Calculations on magnesium palladium silicide (Mg5PdSi) (P4/mmm) with r2SCAN yield an atomic volume of 19.3 Å3/atom.
With PBEsol, we obtain for LaNiAl2 intermetallic (Cmmm) an atomic volume of 19.8 Å3/atom.